Calculated properties

Q: What does HSE06-D3(BJ)//r²SCAN+rVV10 with a ωB97M-V cluster correction give for the etch step (*Si)3Si• + CCl4(g) → (*Si)3SiCl + CCl3(g) (the dangling bond taking Cl from CCl4) on Si(111):F with one F per top Si (1.15 nm² cell) (remark: not checked against measurements)?
A: The adsorption energy before reaction (negative if bound) is -0.47 eV, the reaction energy (from the separated reactants to the separated products) is -1.30 eV, the reaction energy (from the separated reactants to the adsorbed products, before desorption) is -1.58 eV and the desorption energy of the gaseous product is 0.28 eV.

Q: What does RPBE//r²SCAN+rVV10 give for the etch step (*NH)2(*O)SiF + H2O(g) → (*NH)(*O)SiF(OH) + *NH2 (H2O breaking the Si-N back bond; NH in place of two of the site's O neighbours) on silanol-terminated alpha-cristobalite SiO2 (101) surface, 4.9 OH nm⁻², all single silanols (1.63 nm² cell) (remark: not checked against measurements)?
A: The adsorption energy before reaction (negative if bound) is -0.33 eV and the reaction energy (from the separated reactants to the product) is 0.73 eV.

Q: What does ωB97M-V//r²SCAN+rVV10 with a CCSD(T) cluster correction give for the reaction Ge-H* + BCl3 → Ge-BCl2* + HCl (ligand exchange on a hydrogen-ended surface) on Ge(100)-(2×1), with one H on each dimer atom (1.28 nm² cell) (remark: not checked against measurements)?
A: The adsorption energy before reaction (negative if bound) is -0.23 eV, the reaction energy (from the separated reactants to the separated products) is 0.40 eV, the reaction energy (from the separated reactants to the adsorbed products, before desorption) is 0.21 eV and the desorption energy of the gaseous product is 0.19 eV.

Task: estimate the rev-vdW-DF2//r²SCAN+rVV10 result for the ligand transfer O* + NbF5 → O-NbF4* + F*, which hands F to a top Hf atom (originally bonded to 5 O) on amorphous HfO2 at zero adsorbate coverage (1.19 nm² cell) (remark: not checked against measurements; a ligand has nearly transferred in the adsorbed state; one patch of a glass that a learned potential made).
Answer: adsorption energy before reaction (negative if bound) -2.98 eV

Task: estimate the rev-vdW-DF2//r²SCAN+rVV10 result for the reaction SiHCl3(g) → SiCl3* + H* (dissociative adsorption) at two neighbouring atoms of a step's edge (bare Si and bare Si) on 4H-SiC(000-1) with bilayer-height steps and H termination away from the reaction site (2.62 nm² cell) (remark: not checked against measurements; a structure isn't fully relaxed; its electronic state is in doubt).
Answer: adsorption energy before reaction (negative if bound) -0.43 eV and reaction energy (from the separated reactants to the product) -3.09 eV

Task: estimate the r²SCAN+rVV10 result for the etch step (*Ge)(*Si)GeCl2 + Cl2(g) → (*Si)GeCl3 + *GeCl (Cl2 breaking the Ge-Ge back bond; once the site has reacted with 1 Cl2) on (2×1)-reconstructed Si0.5Ge0.5(100) surface with each dimer atom terminated by one chlorine atom (at the Ge that starts bonded to Cl at 2.18, Cl at 2.27, Si at 2.44 and Ge at 2.52 Å, whose 2.52 Å bond breaks, 1.22 nm² cell) (remark: not checked against measurements; includes the strain of a crowded layer; one random arrangement of the alloy).
Answer: adsorption energy before reaction (negative if bound) -0.06 eV and reaction energy (from the separated reactants to the product) -1.93 eV

Q: What does r²SCAN+rVV10 give for the etch step (*N)2Si(OH)2 + H2O(g) → (*N)Si(OH)3 + *NH (H2O breaking the Si-N back bond; once the site has reacted with 1 H2O; the site also has a dative bond to *NH2) on β-Si3N4 (0001) slab with 6.0 surface NH2 and 6.0 surface NH per square nanometer (1.50 nm² cell) (remark: not checked against measurements)?
A: The adsorption energy before reaction (negative if bound) is -0.59 eV.

Task: estimate the RPBE//r²SCAN+rVV10 result for the ligand transfer F* + BCl3 → Cl* + BFCl2, which hands Cl to a top Sn atom (originally bonded to 6 F) on SnF4(001) (1.65 nm² cell) (remark: not checked against measurements).
Answer: adsorption energy before reaction (negative if bound) 0.31 eV, reaction energy (from the separated reactants to the separated products) -0.75 eV, reaction energy (from the separated reactants to the adsorbed products, before desorption) -0.49 eV and desorption energy of the gaseous product -0.26 eV